Simulation summary

crystal; system; theory; remark; Fermi-referenced Cu 2p3/2 XPS binding energy calibrated to a single measured peak [eV]; Cu 2p3/2 binding energy shift relative to the substrate peak [eV]
bare Cu(111); "surface Cu atom (bonded to 9 Cu, and to C and Ru of the adsorbate; 0.1 Å above the adsorbate-free surface's top heavy atom; one of 2 alike) beside reacted tricarbonyl(1,3-cyclohexadiene)ruthenium (split into C8H8O2Ru (on Cu) and CO (on Cu)), coverage 1.14 per nm²"; PBEsol ΔSCF on r2SCAN+rVV10 geometries; "its lab check passed, but had no case like this; other products may be lower"; 932.83; 0.02